DFT results

Compound & Symmetry & Functional & Result \\
\hline
RbU(PO4)2 & P-3m1 & r2SCAN+U & magnetisation 0.055 T \\
Ce$_4$CBr$_2$Cl$_3$ & C2/m, #12 & r2SCAN+U & magnetisation 0.025 T; spin polarisation at Fermi level -19 % \\
TiVMoMn & F-43m & DFT (r2SCAN) & magnetisation 0.30 T; spin polarisation at Fermi level -66 % \\
HfSc$_7$ & Fm$\bar{3}$m, #225 & DFT (r2SCAN) & magnetisation 0.19 T; spin polarisation at Fermi level -9 % \\